First-principles data

wurtzite GaN (P6_3mc), nitrogen–gallium divacancy (V_N–V_Ga), charge -1, spin 1/2, about C1 symmetry, nucleus: Ga with 4 N at 1.85 to 1.98 Å, 3.87 Å from the atom with the most spin by r2SCAN on HSE06 geometries => ⁶⁹Ga quadrupole coupling constant -26.9 MHz, Voronoi spin population of the atom -0.001 electrons